DFT results

PBE0-D3(BJ)//ωB97X-D3(BJ) predicts that the gas-phase dissociative electron attachment e⁻ + NiCl2(cod) → NiCl2⁻ + cod (cod: 1,5-cyclooctadiene) (remark: not checked against measurements) has a reaction threshold energy from thermochemistry at 0 K of -1.57 eV.
ωB97M-V//ωB97X-D3(BJ) gives the gas-phase dissociative ionization e⁻ + MgEt(NH2) → Mg(NH2) + C2H5⁺ + 2 e⁻ (remark: not checked against measurements) a reaction threshold energy from thermochemistry at 0 K of 10.51 eV.
B2GP-PLYP-D3(BJ)//ωB97X-D3(BJ) gives the gas-phase dissociative electron attachment e⁻ + Mo(PhEt)(CO)2 → Mo(PhEt)(CO)⁻ + CO (PhEt: ethylbenzene) (remark: not checked against measurements) a reaction threshold energy from thermochemistry at 0 K of 1.35 eV.
PBE0-D3(BJ)//ωB97X-D3(BJ) predicts that the gas-phase dissociative electron attachment e⁻ + Zr(OiPr)4 → Zr(OiPr)3 + OiPr⁻ (remark: not checked against measurements) has a reaction threshold energy from thermochemistry at 0 K of 3.15 eV.
PBE0-D3(BJ)//ωB97X-D3(BJ) gives the gas-phase dissociative electron attachment e⁻ + AlI3 → AlI2⁻ + I (remark: not checked against measurements) a reaction threshold energy from thermochemistry at 0 K of 0.74 eV.
CCSD(T)//ωB97X-D3(BJ) predicts that the appearance of H⁺ from gaseous MgHCl under electron impact (co-products: MgCl + 2 e⁻) (remark: not checked against measurements) has a reaction threshold energy from thermochemistry at 0 K of 16.55 eV.
ωB97M-V//ωB97X-D3(BJ) predicts that the gas-phase ion-pair formation e⁻ + n-C3F7OCF=CF2 → n-C3F7⁺ + CF2CFO⁻ + e⁻ (parent molecule: perfluoro(propyl vinyl ether)) (remark: not checked against measurements) has a reaction threshold energy from thermochemistry at 0 K of 9.19 eV.
ωB97M-V//ωB97X-D3(BJ) gives the gas-phase ion-pair formation e⁻ + MoMeF4 → MoMeF3⁺ + F⁻ + e⁻ (remark: not checked against measurements) a reaction threshold energy from thermochemistry at 0 K of 9.53 eV.
B2GP-PLYP-D3(BJ)//ωB97X-D3(BJ) predicts that the gas-phase dissociative ionization e⁻ + PtBr2 → PtBr⁺ + Br + 2 e⁻ (remark: not checked against measurements) has a reaction threshold energy from thermochemistry at 0 K of 12.37 eV.
CCSD(T)//ωB97X-D3(BJ) predicts that the gas-phase dissociative electron attachment e⁻ + SnMe(OH)3 → Sn(OH)3 + CH3⁻ (remark: not checked against measurements) has a reaction threshold energy from thermochemistry at 0 K of 2.94 eV.
r2SCAN-D4//ωB97X-D3(BJ) gives the gas-phase dissociative electron attachment e⁻ + Ru(CO)4(NMe3) → Ru(CO)3(NMe3)⁻ + CO (remark: not checked against measurements) a reaction threshold energy from thermochemistry at 0 K of 0.47 eV.
B2GP-PLYP-D3(BJ)//ωB97X-D3(BJ) predicts that the gas-phase dissociative electron attachment e⁻ + CF3 → CF2 + F⁻ (remark: not checked against measurements) has a reaction threshold energy from thermochemistry at 0 K of 0.31 eV.
r2SCAN-D4//ωB97X-D3(BJ) predicts that the gas-phase dissociative ionization e⁻ + LaHEt2 → LaHEt + C2H5⁺ + 2 e⁻ (remark: not checked against measurements) has a reaction threshold energy from thermochemistry at 0 K of 10.75 eV.
PBE0-D3(BJ)//ωB97X-D3(BJ) gives the reaction HCOCl(g) + e⁻ → ClCO⁺(g) + H⁻(g) + e⁻ (remark: not checked against measurements) a reaction threshold energy from thermochemistry at 0 K of 11.62 eV.
ωB97M-V//ωB97X-D3(BJ) predicts that the gas-phase dissociative ionization e⁻ + MoH2Cl3 → MoHCl3⁺ + H + 2 e⁻ (remark: not checked against measurements) has a reaction threshold energy from thermochemistry at 0 K of 10.90 eV.
CCSD(T)//ωB97X-D3(BJ) predicts that electron-impact cracking of WOCl2 gas to WCl2⁺ + O + 2e⁻ (remark: not checked against measurements; some of this molecule's thresholds have a large triples correction; a ground state's spin is unsure) has a reaction threshold energy from thermochemistry at 0 K of 15.70 eV.
CCSD(T)//ωB97X-D3(BJ) predicts that electron-impact cracking of CF3SO3H gas to SO2(OH)⁺ + CF3 + 2e⁻ (parent molecule: trifluoromethanesulfonic acid) (remark: not checked against measurements) has a reaction threshold energy from thermochemistry at 0 K of 12.46 eV.
PBE0-D3(BJ)//ωB97X-D3(BJ) gives B(NH2)2⁻ formation by electron attachment to gas-phase BH(NH2)2 with loss of a neutral hydrogen atom (remark: not checked against measurements) a reaction threshold energy from thermochemistry at 0 K of 4.47 eV.
B2GP-PLYP-D3(BJ)//ωB97X-D3(BJ) predicts that the gas-phase ion-pair formation e⁻ + WO2(OiPr)2 → WO(OiPr)2⁺ + O⁻ + e⁻ (remark: not checked against measurements) has a reaction threshold energy from thermochemistry at 0 K of 12.57 eV.
B2GP-PLYP-D3(BJ)//ωB97X-D3(BJ) gives the gas-phase ion-pair formation e⁻ + InPhCl2 → InCl2⁻ + Ph⁺ + e⁻ (remark: not checked against measurements) a reaction threshold energy from thermochemistry at 0 K of 8.00 eV.
r2SCAN-D4//ωB97X-D3(BJ) predicts that the gas-phase dissociative electron attachment e⁻ + SiMe3(NEtMe) → SiMe2(NEtMe) + CH3⁻ (remark: not checked against measurements) has a reaction threshold energy from thermochemistry at 0 K of 3.65 eV.
r2SCAN-D4//ωB97X-D3(BJ) predicts that AlHI⁻ formation by electron attachment to gas-phase AlHI2 with loss of a neutral iodine atom (remark: not checked against measurements) has a reaction threshold energy from thermochemistry at 0 K of 1.73 eV.
CCSD(T)//ωB97X-D3(BJ) gives the gas-phase dissociative electron attachment e⁻ + InMeCl → InCl + CH3⁻ (remark: not checked against measurements) a reaction threshold energy from thermochemistry at 0 K of 0.47 eV.
ωB97M-V//ωB97X-D3(BJ) gives Fe(C2H4)(CO)3⁻ formation through loss of neutral CO in DEA to gaseous Fe(C2H4)(CO)4 (remark: not checked against measurements; the double hybrid and the other functionals disagree) a reaction threshold energy from thermochemistry at 0 K of -0.51 eV.